Simulation summary

- non-crystalline In-Ga oxide of metal composition In:Ga = 2:1, O atom (bonded to 2 In and 1 Ga; 3.90 Å from the defect) at an O vacancy holding one H (charge +1; as H on metal; the missing O was bonded to 2 In and 1 Ga; nearest metals Ga at 2.0 Å, In at 2.1 Å, In at 2.2 Å, In at 3.4 Å and In at 3.6 Å): LAK on r²SCAN geometries (remark: such values missed their lab check; a learned potential made the glass; includes a lasting rearrangement of the glass) quadrupole coupling C_Q of ¹⁷O 3.31 MHz